First-principles data

According to DFT-r2SCAN, a N–Y defect pair (NO–YHf) in polar orthorhombic HfO2 (space group Pca21) (charge 0, at a 3-fold site of O, C1 symmetry, atom: the defect's N, with 1 O, 3 Hf and 1 Y as neighbours) has an Einstein frequency along the stiffest axis (all other atoms fixed) of 714 1/cm, a middle principal Einstein frequency of the atom with the rest of the lattice held fixed of 518 1/cm and an Einstein wavenumber along the softest principal axis (all other atoms fixed) of 426 1/cm.
At the PBEsol at r2SCAN's lattice level, a Be–vacancy defect pair (BeAl–VN) in wurtzite AlN (space group P63mc) (charge +1, Cs symmetry, atom: the defect's Be, with 3 N as neighbours) shows an Einstein frequency along the stiffest axis (all other atoms fixed) of 688 1/cm.